At the r2SCAN ΔSCF level, a pair made of carbon replacing silicon and titanium replacing silicon (C$_{Si}$–Ti$_{Si}$) in beta-Si$_{3}$N$_{4}$ (charge -2, atom: Ti with 4 N at 1.91 to 2.03 Å and 1 C at 2.19 Å, part of the defect) (remark: such values missed their lab check, which had only other elements; the ground state's spin is unsure) shows a Ti 2p core-level binding energy shift relative to substitutional Ti on the Si site in charge state 0 of -2.06 eV, an initial-state Ti 2p binding-energy shift with respect to the Ti_Si defect with charge 0 of -1.77 eV and a final-state relaxation contribution to the Ti 2p BE shift (reference: Ti on the Si sublattice at charge 0) of -0.29 eV.
At the LAK ΔSCF on r2SCAN geometries level, a Ti atom (bonded to 5 N at 2.05 to 2.13 Å; 2.2 Å from the defect's centre; 4.2 Å into the electrode from the electrode's outer plane against the amorphous HfO2) at an N vacancy (4.2 Å into the electrode from the electrode's outer plane against the amorphous HfO2) in a stack of a-HfO$_{2}$/a-SiO$_{2}$ capacitor with TiN(001) top and bottom electrodes and an extra 1.7 O atoms per nm² (remark: atoms' shifts narrowly missed their lab check; one small model of the interface; the stack has a lower, rebuilt form) shows a Ti 2p BE shift vs. the same atom without the defect of -0.27 eV.
At the PBEsol ΔSCF on r2SCAN geometries level, a pair made of magnesium replacing titanium and a vacancy on the oxygen sublattice (Mg$_{Ti}$–V$_{O}$) in tetragonal SrTiO$_{3}$ (charge 0, on the O site with 2 Ti at 1.96 Å and 4 Sr at 2.76 Å, atom: Ti with 5 O at 1.78 to 1.94 Å, 2.1 Å from the defect) (remark: such values missed their lab check, which had only other elements) shows a ΔE$_{B}$(Ti 2p) relative to the perfect crystal of -0.26 eV.
According to PBEsol ΔSCF on r2SCAN geometries, a pair made of titanium replacing silicon and interstitial hydrogen (Ti$_{Si}$–H$_{i}$) in 4H-SiC (4H polytype, charge +1, on the Si site with 4 C at 1.88 to 1.89 Å, atom: Ti with 1 H at 1.88 Å, 4 C at 1.96 to 2.15 Å and 3 Si at 2.56 to 2.57 Å, part of the defect) (remark: such values missed their lab check, which had only other elements) has a Ti 2p core-level binding energy shift relative to substitutional Ti on the Si site in charge state 0 of 0.25 eV.
At the r2SCAN ΔSCF level, copper replacing titanium (Cu$_{Ti}$) in rutile TiO$_{2}$ (charge -3, atom: Ti with 6 O at 1.84 to 2.05 Å, 3.5 Å from the defect) (remark: such values missed their lab check, which had only other elements; less sure, as charge may have moved towards the hole) shows a ΔE$_{B}$(Ti 2p) relative to the perfect crystal of -0.77 eV and a final-state contribution to the Ti 2p core-level shift relative to the perfect crystal of -0.42 eV.
At the r2SCAN ΔSCF level, a Ti atom (bonded to 4 N at 1.98 to 2.17 Å and 2 O at 2.15 to 2.22 Å; 3.2 Å from the defect's centre; in the electrode's outer plane) at Al on N's site (2.1 Å into the amorphous Al2O3 from the electrode's outer plane) in a stack of TiN(001)/a-Al$_{2}$O$_{3}$/TiN(001) (+5.2 O/nm²) (remark: atoms' shifts narrowly missed their lab check; one small model of the interface; the stack has a lower, rebuilt form; includes a wider rearrangement of the stack; atoms move off their sites) shows a Ti 2p BE shift vs. the same atom without the defect of -0.53 eV.
At the PBEsol ΔSCF on r2SCAN geometries level, a Ti atom (bonded to 5 N at 1.98 to 2.25 Å and 1 Si at 2.98 Å; 2.2 Å from the defect's centre; in the electrode's outer plane) at an O vacancy (2.0 Å into the amorphous SiO2 from the electrode's outer plane) in a stack of TiN(001)/a-SiO$_{2}$/TiN(001) (+1.7 O/nm²) (remark: atoms' shifts narrowly missed their lab check; one small model of the interface) shows a Ti 2p BE shift vs. the same atom without the defect of -0.14 eV, a Ti 2p binding-energy shift excluding final-state screening, vs. the same atom with no defect of -0.15 eV and a final-state contribution to the Ti 2p core-level shift relative to the same atom without the defect of 0.01 eV.
According to PBEsol ΔSCF on r2SCAN geometries, a Ti atom (bonded to 1 C at 2.12 Å, 4 Al at 2.80 to 3.05 Å and 4 Ti at 2.90 to 2.93 Å; 2.1 Å from the defect's centre; 4.1 Å into the electrode from the electrode's outer plane) at a C vacancy (2.0 Å into the electrode from the electrode's outer plane) in a stack of amorphous HfO$_{2}$ capacitor with Ti$_{3}$AlC(001) electrodes (remark: atoms' shifts narrowly missed their lab check; one small model of the interface; the stack's own moments are left out) has a Ti 2p BE shift vs. the same atom without the defect of -0.18 eV, a Ti 2p binding-energy shift excluding final-state screening, vs. the same atom with no defect of -0.10 eV and a final-state contribution to the Ti 2p core-level shift relative to the same atom without the defect of -0.08 eV.
According to HSE06 ΔSCF on r2SCAN geometries, a pair made of magnesium replacing aluminum and titanium replacing aluminum (Mg$_{Al}$–Ti$_{Al}$) in wurtzite AlN [No. 186] (charge 0, atom: Ti with 4 N at 1.87 to 1.94 Å, part of the defect) (remark: such values missed their lab check, which had only other elements) has a Ti 2p core-level binding energy shift relative to substitutional Ti on the Al site in charge state +1 of -0.66 eV.
According to LAK ΔSCF on r2SCAN geometries, a Ti atom (bonded to 4 N at 2.02 to 2.10 Å and 1 O at 2.35 Å; 2.2 Å from the defect's centre; in the electrode's outer plane) at an N vacancy (in the electrode's outer plane) in a stack of TiN(001)–monoclinic HfO$_{2}$(010)–TiN(001) sandwich structure (remark: atoms' shifts narrowly missed their lab check; one small model of the interface; the stack has a lower, rebuilt form) has a Ti 2p BE shift vs. the same atom without the defect of -0.27 eV.
According to r2SCAN ΔSCF, Ti on Hf's site next to Y on Hf's site in HfZrO4 [Pc] (polar orthorhombic phase, Hf and Zr in alternate (001) planes, charge -1, atom: Ti with 7 O at 1.82 to 2.50 Å, part of the defect) (remark: such values missed their lab check, which had only other elements) has a Ti 2p core-level binding energy shift relative to substitutional Ti on the Hf site in charge state 0 of -0.26 eV, an initial-state Ti 2p binding-energy shift with respect to the Ti_Hf defect with charge 0 of -0.34 eV and a final-state relaxation contribution to the Ti 2p BE shift (reference: Ti on the Hf sublattice at charge 0) of 0.08 eV.
At the r2SCAN ΔSCF level, a pair made of titanium replacing hafnium and zirconium replacing hafnium (Ti$_{Hf}$–Zr$_{Hf}$) in monoclinic HfO$_{2}$ [No. 14] (charge 0, atom: Ti with 7 O at 1.89 to 2.31 Å, part of the defect) (remark: such values missed their lab check, which had only other elements) shows a Ti 2p core-level binding energy shift relative to substitutional Ti on the Hf site in charge state 0 of 0.00 eV, an initial-state Ti 2p binding-energy shift with respect to the Ti_Hf defect with charge 0 of 0.00 eV and a final-state relaxation contribution to the Ti 2p BE shift (reference: Ti on the Hf sublattice at charge 0) of 0.00 eV.